PBEsol gives tetragonal VNa<sub>3</sub>O<sub>4</sub> (space group #121) (under biaxial strain of +2.4% in the (001) plane) a static dielectric constant of 5.8.